DFT-PBE gives a 2D slab of NbMoS4 (in-plane ε_xx = ε_yy = +2%) a WF of 6.05 eV.
MACE-MPA-0 (machine-learned potential) predicts that SrPbO3 in P3m1 (remark: without LO-TO splitting) has a highest-frequency Γ mode without LO–TO splitting of 488 1/cm.
DFT-PBEsol predicts that CdMnTe2 in P-3m1 has a density of states within about 0.2 eV of the Fermi energy of 0.291 states/eV per atom, an average Fermi velocity of 3.801 10⁵ m/s, a spin polarization around the Fermi energy of 16.76 % and a maximum spin magnetic moment on a single atom of 4.136 μB.
DFT-PBE gives Ge2Sb2Te5 in P-1 (remark: doubtful: the cells may differ in a second way, such as a distortion that only some of them made, so their differences needn't come from the stated change) a ΔE vs. Cm order of 17.01 meV per atom.